[DFT-PBEsol] VSi2 [P6222], randomly placed Si vacancies, 5.8 per 100 lattice sites, or 9% of the Si sites, begun with parallel moments: d_min(V–V) = 2.90 angstrom, closest V···Si contact = 2.40 angstrom, d_min(Si–Si) = 2.39 angstrom